First-principles data

compound  system  theory  remark  result
amorphous In-Ga-Zn oxide (In:Ga:Zn = 1:2:1)  O atom (bonded to 1 In and 2 Ga; 3.92 Å from the defect) at interstitial H (charge +1; as a hydroxyl; nearest metals Ga at 2.5 Å, In at 2.7 Å, Zn at 2.7 Å, In at 2.9 Å and Ga at 2.9 Å)  HSE06 on r²SCAN geometries  such values missed their lab check; a learned potential made the glass  quadrupole coupling C_Q of ¹⁷O 6.22 MHz
low-density a-InGaZnO4 (ρ = 5.53 g/cm³)  O atom (bonded to 2 In and 1 Zn at 1.91 to 2.08 Å), non-defective cell, melt-quench realization 2  LAK on r²SCAN geometries  such values missed their lab check; a learned potential made the glass  quadrupole coupling C_Q of ¹⁷O 4.24 MHz
non-crystalline In–Ga–Zn oxide with [In]:[Ga]:[Zn] = 5:1:3  O atom (neighbours Ga at 1.84 Å (which has 4 O), Zn at 1.96 Å (4 O), In at 2.01 Å (5 O); 2.9 Å from the defect) at an O vacancy holding one H (charge +1; as H on metal; the missing O was bonded to 2 In and 2 Zn; nearest metals Zn at 1.7 Å, In at 2.5 Å, In at 2.7 Å, Zn at 2.8 Å and Ga at 3.1 Å)  LAK on r²SCAN geometries  such values missed their lab check; a learned potential made the glass; includes a lasting rearrangement of the glass  quadrupole coupling C_Q of ¹⁷O 4.30 MHz; field-gradient asymmetry η 0.51
amorphous In-Ga-Zn oxide (In:Ga:Zn = 2:1:1)  O atom (bonded to 3 In and 1 Ga; 3.84 Å from the defect) at interstitial H (charge -1; as H on metal; nearest metals Ga at 1.6 Å, In at 2.1 Å, Ga at 2.9 Å, Ga at 3.3 Å and Ga at 3.7 Å)  r²SCAN  such values missed their lab check; a learned potential made the glass; usually not the lowest form at this charge; includes a lasting rearrangement of the glass  quadrupole coupling C_Q of ¹⁷O 2.74 MHz; field-gradient asymmetry η 0.73
amorphous indium zinc oxide with an atomic In:Zn ratio of 1:1  O atom (bonded to 4 Zn at 1.91 to 2.10 Å), non-defective cell, melt-quench realization 2  HSE06 on r²SCAN geometries  such values missed their lab check; a learned potential made the glass; the sign means little, as η is near 1  quadrupole coupling C_Q of ¹⁷O 1.95 MHz
amorphous indium zinc oxide with an atomic In:Zn ratio of 1:5  O atom (bonded to 1 In and 3 Zn; 2.74 Å from the defect) at interstitial H (charge -1; as a hydroxyl; nearest metals Zn at 2.4 Å, Zn at 2.5 Å, In at 2.6 Å, Zn at 2.7 Å and In at 2.9 Å)  HSE06 on r²SCAN geometries  such values missed their lab check; a learned potential made the glass; it may ionize in a larger cell; metals trap two of the electrons, and in HSE06 such forms are almost never as stable as charge +1  quadrupole coupling C_Q of ¹⁷O 2.40 MHz
non-crystalline In–Ga–Zn oxide with [In]:[Ga]:[Zn] = 3:1:1  O atom (bonded to 1 In, 1 Ga and 1 Zn; 2.00 Å from the defect) at interstitial H (charge -1; as a hydroxyl; nearest metals Ga at 2.4 Å, Zn at 2.7 Å, Ga at 2.8 Å, Zn at 2.8 Å and Zn at 3.0 Å)  LAK on r²SCAN geometries  such values missed their lab check; a learned potential made the glass; it may ionize in a larger cell; metals trap two of the electrons, and in HSE06 such forms are almost never as stable as charge +1; includes a lasting rearrangement of the glass  quadrupole coupling C_Q of ¹⁷O 3.68 MHz
non-crystalline In–Ga–Zn oxide with [In]:[Ga]:[Zn] = 4:1:1  O atom (bonded to 3 In and 1 Zn; 3.44 Å from the defect) at interstitial H (charge -1; as a hydroxyl; nearest metals In at 2.5 Å, Zn at 2.6 Å, In at 2.7 Å, In at 2.7 Å and In at 3.0 Å)  r²SCAN  such values missed their lab check; a learned potential made the glass; it may ionize in a larger cell; metals trap two of the electrons, and in HSE06 such forms are almost never as stable as charge +1  quadrupole coupling C_Q of ¹⁷O 2.65 MHz; field-gradient asymmetry η 0.67
non-crystalline In–Ga–Zn oxide with [In]:[Ga]:[Zn] = 3:1:2  O atom (bonded to 2 In and 2 Ga; 3.38 Å from the defect) at an O vacancy (charge 0; the missing O was bonded to 1 In, 1 Ga and 2 Zn; nearest metals In at 1.4 Å, Zn at 1.8 Å, Zn at 2.6 Å, Ga at 3.0 Å and Ga at 3.6 Å)  r²SCAN  such values missed their lab check; a learned potential made the glass  quadrupole coupling C_Q of ¹⁷O -3.90 MHz; field-gradient asymmetry η 0.74
non-crystalline In–Ga–Zn oxide with [In]:[Ga]:[Zn] = 1:1:2  O atom (bonded to 2 In and 2 Zn; 2.34 Å from the defect) at an O vacancy holding two H (charge 0; as two H on metals; the missing O was bonded to 3 In and 1 Zn; nearest metals In at 2.1 Å, Zn at 2.3 Å, In at 2.5 Å, In at 2.6 Å and Zn at 3.4 Å)  r²SCAN  such values missed their lab check; a learned potential made the glass; includes a lasting rearrangement of the glass  quadrupole coupling C_Q of ¹⁷O 2.67 MHz; field-gradient asymmetry η 0.36
non-crystalline In2O3  O atom (bonded to 4 In; 2.68 Å from the defect) at an O vacancy holding two H (charge 0; as two H on metals; the missing O was bonded to 4 In; nearest metals In at 2.0 Å, In at 2.2 Å, In at 2.3 Å, In at 2.6 Å and In at 3.7 Å)  HSE06 on r²SCAN geometries  such values missed their lab check; a learned potential made the glass  quadrupole coupling C_Q of ¹⁷O 3.45 MHz